Calculated properties

crystal  space group  system  method  magnetic moment of Mg (in the lowest state) [μB]  relaxation volume (in the lowest state) [Å³]  shortest Mg-B distance (in the lowest state) [Å]  shortest Mg-Nb distance (in the lowest state) [Å]
hexagonal niobium diboride (NbB2)  P6/mmm  Mg_i diffusion  r2SCAN  0  22.4  2.05  2.60